Simulation summary

## B1 lead telluride (001) surface, 9.8 Å thick film
HSE06@PBE results
calculated energy band gap: 1.2 eV
experiment: bulk PbTe (cubic, Fm-3m): band gap 0.31 eV (298 K)

## Al5P2As2Sb in Imm2, (010) surface, 6.0 Å film
DFT-LDA results
calculated energy band gap: 0.0 eV

## NaHS in P21/m, (110) surface, 8.7 Å film
DFT (PBEsol) results
calculated smallest direct gap: 3.209 eV

## MnPS3 (manganese phosphorus trisulfide) in C2/m, no. 12, two-dimensional structure, 2 layers thick
DFT-LDA results
remark: not the ground state
largest local spin magnetic moment μ_spin: 4.029 Bohr magnetons

## GdSb in Fm-3m, (001) surface, 15.3 Å film
DFT (PBEsol) results
largest local spin magnetic moment μ_spin: 6.963 Bohr magnetons

## Th2SiGe in Pmc2_1, no. 26
r2SCAN meta-GGA results
DOS near E_F (about ±0.2 eV): 0.470 states/eV per atom

## PbGe (110) surface in F-43m, no. 216, 9.1 Å thick film
r2SCAN meta-GGA results
workfunction: 4.4 eV

## SnHfSr2O6 (100) surface in I4/m, no. 87, 8.7 Å thick film
DFT (PBEsol) results
ionization energy: 5.7 eV